Calculated properties

ωB97X-D3(BJ) run on gaseous ZnH(OEt)⁻, doublet, anion of: ethoxohydridozinc (remark: the ion is at best metastable) finished: zero-point energy = 2.001 eV